CoSnF6·6H2O (P-1, no. 2) was studied in HSE06, where its computed band gap equals 4.16 eV.

Within HSE06, ThNiCsSe3 (P-1, no. 2) is found to have a computed band gap of 1.83 eV.

graftonite Fe3(PO4)2 (P21/c) was studied in HSE06, where its computed band gap equals 3.80 eV.

Within r2SCAN+U, MgNi2Fe3SbP6O24 (P1, no. 1) is found to have a computed band gap of 1.10 eV.

ZnCaAsBr (R-3m, no. 166) was studied in HSE06, where its computed band gap equals 1.71 eV.

Within HSE06, full-Heusler AlNbFe2 is found to have a computed band gap of 1.18 eV.

Within HSE06, C16H22CuN4O10 (P-1, no. 2) is found to have a computed band gap of 3.90 eV.

SeS (C2) was studied in GW (G0W0@r2SCAN), where its computed band gap equals 2.68 eV.

Within r2SCAN+rVV10, RhCsP2S7 (C2, no. 5) is found to have a computed band gap of 1.58 eV.

AlAuS2 (P63/mmc, no. 194) was studied in HSE06, where its computed band gap equals 2.44 eV.

Within r2SCAN+rVV10, C10H15N5O2 (P-1, no. 2) is found to have a computed band gap of 3.11 eV.

SnPdBaGe2 (I4mm, no. 107) was studied in HSE06, where its computed band gap equals 0.00 eV.

Within HSE06, Mn4Na3F12 (Im-3, no. 204) is found to have a computed band gap of 0.00 eV.

Within HSE06, PtMgSe2 (Immm, no. 71) is found to have a computed band gap of 0.24 eV.

Within HSE06, ordered MoSe1.5S0.5 (P-6m2, no. 187) is found to have a computed band gap of 0.73 eV.

BeCaKF5 (C2/c, no. 15) was studied in HSE06, where its computed band gap equals 9.11 eV.